| formula | system | method | remark | E − E(bulk P63mc wurtzite + free H2O) at 0 K [meV per cation] | parent-phase energy above bulk wurtzite (P63mc) [meV per cation] |
|---|---|---|---|---|---|
| a free-standing (100) film of 6 cation layers cut from body-centred tetragonal (P42/mnm) GaN | indexed on a 5.5 × 5.5 × 3.2 Å cell, 2×1 cell, with 4 H2O taken up on each face per 35 Å² cell | r²SCAN+rVV10 | not checked against measurements | -146.1 | 125.9 |